First-principles data

Formula  Space group  Functional  Bulk elastic modulus [GPa]
AlCuSTe  Cc  PET-OMat-S (machine-learned potential)  63
ordered MgAl1.5Ga0.5O4  R-3m  r²SCAN  200
Sn2Hf6Ge  P-62m  PET-OMAD-S (machine-learned potential)  117
Mo3VHf2Si3  Amm2  MACE-MPA-0 (machine-learned potential)  212
Al3Sb2As  Cmcm  r²SCAN  71
Mg4HgSeTe4  Imm2  MACE-MPA-0+D3(BJ) (machine-learned potential)  41
In2Ba3P4  C2/m  SevenNet-0 (machine-learned potential)  33
SnPbSSe  Cm  GGA-PBEsol  35
Al8Pt5Ru3  Pm-3m  GGA-PBEsol  214
Sn2FeHf6  P-62m  PET-OMat-S (machine-learned potential)  113
Zn4SnSiGe2P8  Cm  PET-OMAD-S (machine-learned potential)  74
NiSnSb  R-3m  GGA-PBEsol  96
Cu4Ag2Ni  R3m  MACE-MPA-0 (machine-learned potential)  118
CuAgSrGe2  I-4m2  GGA-PBEsol  77
ZnCoHf4  P4/mmm  r²SCAN  124
Rb4KH5  R-3m  GGA-PBEsol  13
Sn4S5  I4/m  MACE-MPA-0 (machine-learned potential)  51
MgK2GeSe4  I-42m  GGA-PBEsol  25
ScNa2SbS4  P2/m  MACE-MPA-0+D3(BJ) (machine-learned potential)  49
Cu5PtCo3  Fmm2  EAM (force field)  157
PbMn2Sc2Si  Imma  GGA-PBEsol  104
Zn2Mg4S4TeSe  Cm  GGA-PBEsol  57
Sn2InAg12  I4/m  PET-OMat-S (machine-learned potential)  79
Y4Zr4BiSb3  Amm2  PET-OMat-S (machine-learned potential)  78